| formula | symmetry | case | functional | remark | result |
|---|---|---|---|---|---|
| HfZrO$_4$ | Pc | pair made of H at an interstitial site and a Sc-on-Hf substitution, -2 charge state, polar o-phase, Hf and Zr ordered on alternate (001) planes | r2SCAN meta-GGA | such values missed their lab check | oxygen 1s initial-state core-level shift (CLS) in binding energy with respect to the pristine crystal, for the one atom with the lower value among 2 inequivalent types 3.2 Å from the center of the defect -0.54 eV; initial-state O 1s core-level shift (CLS, binding-energy scale) from pristine bulk for one atom in the shell 3.2 Å from the defect center, higher in value of the shell's 2 site classes -0.43 eV; initial-state chemical shift of the oxygen 1s binding energy for one atom 3.3 Å from the centre of the defect, referenced to the perfect lattice -0.44 eV; oxygen 1s initial-state core-level shift (CLS) in binding energy with respect to the pristine crystal, for the one atom with the lower value among 2 inequivalent types 3.4 Å from the center of the defect -0.45 eV; initial-state O 1s core-level shift (CLS, binding-energy scale) from pristine bulk for one atom in the shell 3.4 Å from the defect center, higher in value of the shell's 2 site classes -0.11 eV |
| monoclinic ZrO$_2$ | - | pair made of a Nb-on-Zr substitution and a Hf-on-Zr substitution, charge state +1 | r2SCAN meta-GGA | such values missed their lab check | initial-state chemical shift of the oxygen 1s binding energy for one atom 0.9 Å from the centre of the defect, referenced to the perfect lattice 0.18 eV; initial-state chemical shift of the oxygen 1s binding energy for one atom 2.1 Å from the centre of the defect, referenced to the perfect lattice 0.60 eV; initial-state chemical shift of the oxygen 1s binding energy for one atom 2.2 Å from the centre of the defect, referenced to the perfect lattice 0.13 eV; initial-state chemical shift of the oxygen 1s binding energy for one atom 2.4 Å from the centre of the defect, referenced to the perfect lattice 0.45 eV; initial-state chemical shift of the oxygen 1s binding energy for one atom 2.7 Å from the centre of the defect, referenced to the perfect lattice 0.48 eV; initial-state O 1s core-level binding energy shift relative to the pristine crystal, averaged over 2 atoms at 2.9 Å from the defect center (lower value of 2 inequivalent site types at that distance) 0.15 eV |
| baddeleyite-type HfO$_2$ | - | pair made of an Y-on-Hf substitution and a S-on-O substitution, O site (3 × Hf, 2.04–2.14 Å), q = +1 | r2SCAN meta-GGA | such values missed their lab check | initial-state chemical shift of the oxygen 1s binding energy for one atom 1.8 Å from the centre of the defect, referenced to the perfect lattice 2.21 eV; oxygen 1s initial-state core-level shift (CLS) in binding energy with respect to the pristine crystal, for the one atom with the lower value among 2 inequivalent types 2.3 Å from the center of the defect 0.08 eV; initial-state O 1s core-level shift (CLS, binding-energy scale) from pristine bulk for one atom in the shell 2.3 Å from the defect center, higher in value of the shell's 2 site classes 0.20 eV; initial-state chemical shift of the oxygen 1s binding energy for one atom 3.0 Å from the centre of the defect, referenced to the perfect lattice 0.17 eV; oxygen 1s initial-state core-level shift (CLS) in binding energy with respect to the pristine crystal, for the one atom with the lower value among 2 inequivalent types 3.2 Å from the center of the defect 0.01 eV; initial-state O 1s core-level shift (CLS, binding-energy scale) from pristine bulk for one atom in the shell 3.2 Å from the defect center, higher in value of the shell's 2 site classes 0.34 eV |
| rhombohedral LaAlO3 | R-3c | N on O's site next to a vacancy of Al, charge +2 | r2SCAN meta-GGA | such values missed their lab check | initial-state chemical shift of the oxygen 1s binding energy for one atom 4.4 Å from the centre of the defect, referenced to the perfect lattice 0.55 eV |
| HfSiO$_4$ | I4$_1$/amd | pair made of H at an interstitial site and an Y-on-Hf substitution, charge state 0 | r2SCAN meta-GGA | such values missed their lab check | initial-state chemical shift of the oxygen 1s binding energy for one atom 1.3 Å from the centre of the defect, referenced to the perfect lattice 1.84 eV; initial-state chemical shift of the oxygen 1s binding energy for one atom 1.9 Å from the centre of the defect, referenced to the perfect lattice -0.41 eV; initial-state chemical shift of the oxygen 1s binding energy for one atom 2.0 Å from the centre of the defect, referenced to the perfect lattice -0.32 eV; initial-state chemical shift of the oxygen 1s binding energy for one atom 2.4 Å from the centre of the defect, referenced to the perfect lattice -0.23 eV; initial-state chemical shift of the oxygen 1s binding energy for one atom 2.7 Å from the centre of the defect, referenced to the perfect lattice -0.32 eV; initial-state chemical shift of the oxygen 1s binding energy for one atom 2.9 Å from the centre of the defect, referenced to the perfect lattice 0.31 eV |
| monoclinic Ga$_2$O$_3$ | - | pair made of a Li-on-Ga substitution and a C-on-O substitution, charge +2, sites: O with 3 Ga at d = 1.84–1.94 Å, O with 4 Ga at d = 1.87–2.07 Å, Ga with 6 O at d = 1.94–2.08 Å | r2SCAN meta-GGA | such values missed their lab check | initial-state chemical shift of the oxygen 1s binding energy for one atom 0.7 Å from the centre of the defect, referenced to the perfect lattice 2.02 eV; initial-state chemical shift of the oxygen 1s binding energy for one atom 2.0 Å from the centre of the defect, referenced to the perfect lattice 2.48 eV; initial-state chemical shift of the oxygen 1s binding energy for one atom 2.4 Å from the centre of the defect, referenced to the perfect lattice 0.62 eV; initial-state chemical shift of the oxygen 1s binding energy for one atom 2.8 Å from the centre of the defect, referenced to the perfect lattice -0.22 eV; initial-state chemical shift of the oxygen 1s binding energy for one atom 2.9 Å from the centre of the defect, referenced to the perfect lattice 0.61 eV; initial-state chemical shift of the oxygen 1s binding energy for one atom 3.0 Å from the centre of the defect, referenced to the perfect lattice 0.69 eV |
| α-quartz GeO2 | P3121 | Al on Ge's site next to Y on Ge's site, charge 0 | r2SCAN meta-GGA | such values missed their lab check | initial-state chemical shift of the oxygen 1s binding energy for one atom 0.9 Å from the centre of the defect, referenced to the perfect lattice 1.70 eV; initial-state chemical shift of the oxygen 1s binding energy for one atom 1.2 Å from the centre of the defect, referenced to the perfect lattice 1.15 eV; initial-state chemical shift of the oxygen 1s binding energy for one atom 2.2 Å from the centre of the defect, referenced to the perfect lattice -1.48 eV; initial-state chemical shift of the germanium 2p binding energy for one atom 2.7 Å from the centre of the defect, referenced to the perfect lattice 0.38 eV; initial-state chemical shift of the oxygen 1s binding energy for one atom 2.8 Å from the centre of the defect, referenced to the perfect lattice -1.47 eV; initial-state chemical shift of the oxygen 1s binding energy for one atom 3.0 Å from the centre of the defect, referenced to the perfect lattice -0.17 eV |
| α-Al2O3 | R-3c | C on Al's site next to Y on Al's site, charge -1 | r2SCAN meta-GGA | such values missed their lab check | initial-state chemical shift of the oxygen 1s binding energy for one atom 4.3 Å from the centre of the defect, referenced to the perfect lattice -0.94 eV |